First-principles data

compound, space group, functional, remark, ΔH_mix relative to Au2Cu (I4/mmm) and Au2Mn (I4/mmm) [meV atom⁻¹]
Au4MnCu intermetallic, P2/m, PBEsol, doubtful: the cell and its end members may not have kept one structure, 27.81